Computed values

formula  space group  system  functional  remark  result
SnO2 (tetragonal, P42/mnm) with 6.25% W occupancy of the Sn site (1.7×10²¹ cm⁻³)  -  regularly spaced neutral dopants, constrained to the pristine r2SCAN cell, no SO coupling  HSE06 on r2SCAN geometries  not checked against measurements; dopant states pin the Fermi level, so the carrier count is an estimate  dopant scattering strength for electrons 1.90 eV from the band edge at scattering vector 0.82 Å⁻¹, as rms matrix element times cell volume 56 eV Å³
the gas-phase dissociative electron attachment e⁻ + HfCl3I → HfCl2I⁻ + Cl  -  -  PBE0-D3(BJ)//ωB97X-D3(BJ)  not checked against measurements  0 K thermochemical threshold energy 3.95 eV
alpha-quartz SiO2  P3221, trigonal  (B_Si–N_O) defect complex, charge +1, spin 1/2, about C1 symmetry, nucleus: Si with 3 O at 1.59 to 1.60 Å and 1 N at 1.89 Å, 1.89 Å from the atom with the most spin  r2SCAN on HSE06 geometries  -  Voronoi atomic spin population ρ -0.001 electrons
gaseous NiOBr  -  name: bromooxonickel  ωB97M-V//ωB97X-D3(BJ)  spin-contaminated  cation relaxation energy (E_rearranged − E_neutral geometry) -0.81 eV
clean germanium (001) 2×1 surface under an equibiaxial in-plane strain of −3.0%  -  reaction Si2H6(g) → Si2H5* + H* (dissociative adsorption) at the two atoms of one dimer (bare Ge and bare Ge), surface supercell of 2.41 nm²  rev-vdW-DF2//r2SCAN+rVV10  r2SCAN+rVV10 missed its lab check on barriers  activation barrier relative to the adsorbed state 0.56 eV; transition state energy with respect to the isolated reactants 0.17 eV; activation energy for the back reaction 1.51 eV; overall kinetic barrier (largest cumulative energy climb between any state and a later one) 0.56 eV
rearranged fluorinated wurtzite ZnO(10-10) with surface F, after 1.5 O/nm² are each replaced by 2 F  -  cell area 1.34 nm²  r2SCAN+rVV10  a rebuilt layer, which a real surface needn't reach  E_HOMO of the slab's top half (vs. vacuum level) -7.80 eV; LUMO level of the upper half of the slab relative to vacuum -5.98 eV
5-atom Rh cluster on TiN(111) terminated by a complete O layer at the positions of the next N layer  -  -  r2SCAN+rVV10  an idealized termination; this method missed its lab check; reactions weren't searched for, so a lower one may exist  relative energy of the surface-bond-cleaving geometry versus the lowest-lying intact geometry -0.45 eV
reaction Ti(N(CH3)2)* → Ti(CH3NCH2)* + H* on TiSi(210)  -  -  non-spin-polarized r2SCAN+rVV10//rev-vdW-DF2 in VASP  the same calculation in rev-vdW-DF2 missed its lab check; these minima needn't be the lowest  intrinsic forward barrier from the minimum immediately before the transition state 0.756 eV; reverse activation energy relative to the adjacent product-side local minimum 0.785 eV
In_i in CDO (SiCOH), CH3/Si = 2/3  -  q = +1, mean over supercells  r2SCAN  the glass is a bond-switching model  Bader charge of In at the start of migration 0.91 e; total spin moment at the initial state (IS) of the hop 0 μB; d_NN(In) in the initial state of migration 2.67 Å; network deformation energy of the glass in the initial configuration of the diffusion hop 0.30 eV
amorphous indium gallium zinc oxide with an atomic ratio of In:Ga:Zn = 1:3:6  -  Zn atom (bonded to 3 O; 1.44 Å from the defect) at an O vacancy holding one H (charge -1; as H on metal; the missing O was bonded to 1 Ga and 3 Zn; nearest metals Zn at 1.4 Å, Zn at 1.4 Å, Zn at 1.6 Å, Zn at 3.4 Å and Zn at 3.4 Å)  r2SCAN  not checked against measurements; a learned potential made the glass; metals trap two of the electrons, and in HSE06 such forms are almost never as stable as charge +1; without the cell's charged background, about 0.2 eV higher per unit of positive charge; with the core hole its sign may differ  Zn 1s BE shift (initial state only) vs. mean Zn BE of the defect-free film 0.42 eV; initial-state ΔBE(Zn 1s) vs. the same atom without the defect 0.14 eV
gas-phase reaction [ZnMeI]2 → 2 ZnMeI  -  -  a collision-limit estimate on ωB97M-V//PBE0-D3(BJ)  not checked against measurements  log10 of an upper bound on the high-pressure rate constant in s⁻¹ at 200 °C 10.1; log10 of an upper bound on the high-pressure rate constant in s⁻¹ at 300 °C 11.2; log10 of an upper bound on the high-pressure rate constant in s⁻¹ at 400 °C 11.9
bare Ir(111)  -  Al atom (bonded to 2 C and Cl, and to 3 Ir of the surface) of intact adsorbed AlMe2Cl, coverage 0.98 per nm²  RPBE ΔSCF on r2SCAN+rVV10 geometries  its lab check passed, but had no case like this; partly dissociated, with a bond stretched by over 18%; its calibration, in a metal, may not carry over  BE(Al 2p3/2) relative to the Fermi edge with single-line experimental calibration 72.94 eV